Computed values

amorphous In-Ga-Zn-O (In:Ga:Zn = 1:3:6), Zn atom (bonded to 4 O; 3.41 Å from the defect) at an O vacancy with one H 2.4 Å away (charge -1; as H on metal; the missing O was bonded to 2 In, 1 Ga and 1 Zn; the metals nearest to the vacant site are In at 1.7 Å, Ga at 1.9 Å, Zn at 2.3 Å, In at 2.6 Å and Zn at 3.4 Å) / HSE06 on r2SCAN geometries (remark: such values missed their lab check; a learned potential made the glass; it may ionize in a larger cell; metals trap two of the electrons, and in HSE06 such forms are almost never as stable as charge +1) / ⁶⁷Zn NQCC (C_Q) 11.9 MHz
amorphous In-Zn oxide (In:Zn = 1:2), Zn atom (bonded to 3 O; to 4 O without the defect; 3.21 Å from the defect) at interstitial H (charge -1; as a hydroxyl; nearest metals Zn at 2.4 Å, Zn at 2.5 Å, In at 2.9 Å, Zn at 3.0 Å and In at 3.1 Å) / HSE06 on r2SCAN geometries (remark: such values missed their lab check; a learned potential made the glass; it may ionize in a larger cell; metals trap two of the electrons, and in HSE06 such forms are almost never as stable as charge +1; includes a lasting rearrangement of the glass) / ⁶⁷Zn NQCC (C_Q) 50.1 MHz